Simulation summary

ordered W0.5Mo0.5Ru2Ir in Amm2, neutral missing molybdenum atom, relative to the pure elements, supercell of 32 atoms
functional: r2SCAN+rVV10+SOC
remark: doubtful: it includes the strain energy of another functional's geometry
formation energy: 4.24 eV

AuPtMg2Ba in I4mm
functional: DFT (r2SCAN)
density of states within about 0.4 eV of the Fermi level: 0.395 states/eV per atom

K4OBr2 in I4/mmm, (100) surface, 10.2 Å film
functional: DFT (PBEsol)
computed smallest direct gap: 1.149 eV

AgPtSr4 in P4/mmm, mercury at the silver position, sublattice concentration 1/4
functional: DFT (r2SCAN)
substitution energy: -0.53 eV

Nb2HfP in Cmcm
functional: DFT (PBEsol)
bulk modulus: 185 GPa

ordered Sn0.25Ge0.25Si0.5O2 in Pm
functional: HSE06@PBE
computed widest gap near the Fermi level: 4.303 eV
computed gap between filled and empty levels: 4.303 eV

Zr2TiPtS8 in P2/m
functional: PBEsol0
onset of strong absorption (10 per μm): 2.396 eV
reflectance at 589 nm: 31.70 %
refractive index at 589 nm: 3.576
extinction coefficient at 589 nm: 0.029
refractive index at 193 nm: 2.121
extinction coefficient at 193 nm: 1.591

Sn2PdAg7Au2 in Cm
functional: DFT (r2SCAN)
density of states within about 0.4 eV of the Fermi level: 0.276 states/eV per atom

BeS in P-3m1
functional: r2SCAN+D3(BJ)
mean electron effective mass: 0.51 electron masses

YMgGe in I4/mmm
functional: PET-OMAD-S (machine-learned potential)
volume: 21.6 Å³ per atom

(110)-oriented InPdRhY surface in F-43m, 9.4 Å slab
functional: BLYP
computed band gap: 0.00 eV

WZnF6 in R-3
functional: OFR2
density of states within about 0.4 eV of the Fermi level: 1.007 states/eV per atom